DFT results

[r²SCAN] Ti3GaO (space group Cmcm), (001) surface: surface formation energy = 2.05 J/m²
[r²SCAN] CaCrO4 (space group I41/amd), (100) surface, no spin: surface formation energy = 0.37 J/m²